DFT results

B2GP-PLYP-D3(BJ)//ωB97X-D3(BJ) gives the gas-phase dissociative electron attachment e⁻ + C7F8 → C7F7 (SMILES F[C](F)c1c(F)c(F)c(F)c(F)c1F) + F⁻ (parent molecule: octafluorotoluene) (remark: not checked against measurements; spin-contaminated) a thermochemical reaction threshold ΔE(0 K) of 1.77 eV.
PBE0-D3(BJ)//ωB97X-D3(BJ) predicts that the gas-phase dissociative electron attachment e⁻ + GaF3(PMe3) → GaF2(PMe3)⁻ (as loosely held pieces) + F (remark: not checked against measurements) has a thermochemical reaction threshold ΔE(0 K) of 3.56 eV.